Simulation summary

1. Li$_{2}$CeP$_{2}$ (P-3m1), temperature: 600, doping: 21: a constant relaxation time in r²SCAN with spin-orbit coupling thermoelectric power for 10²¹ electrons/cm³ at 600 K assuming a constant relaxation time -390 uV/K, S (p-type, 10²¹ cm⁻³, 600 K, constant τ) 238 uV/K
2. LuInS$_{2}$ (R-3m): r²SCAN ion-clamped dielectric constant 7.96
3. NaCs2SbCl6 double perovskite: DD-RSH-CAM with spin-orbit coupling theoretical E$_{gap}$ 5.20 eV
4. ZrBeB (P6$_{3}$/mmc): GGA-PBEsol Allen–Dynes logarithmic average frequency 35.9 meV, London magnetic penetration depth of the defect-free crystal 44 nm, superconducting coherence length in the clean limit 655 nm, product λ⟨ω²⟩ of EPC constant and mean square phonon frequency 891 meV²